DFT results

Calculations on V2FePt3 (Cmmm) with r2SCAN+SOC yield a magnetocrystalline anisotropy coefficient of 0.92 MJ/m³ and a magnetocrystalline energy of 0.16 meV per magnetic atom.
Calculations on Ti5VSb2 (P-4m2) with r2SCAN+SOC yield a magnetocrystalline anisotropy coefficient of -0.14 MJ/m³ and a magnetocrystalline energy of -0.12 meV per magnetic atom.
With r2SCAN+SOC, we obtain for Hf2FeRu (P4/mmm) a magnetocrystalline anisotropy coefficient of -0.12 MJ/m³ and a magnetocrystalline energy of -0.048 meV per magnetic atom.
Calculations on LaFeBN (P4/nmm, No. 129) with r2SCAN+SOC yield a magnetocrystalline anisotropy coefficient of 0.33 MJ/m³ and a magnetocrystalline energy of 0.11 meV per magnetic atom.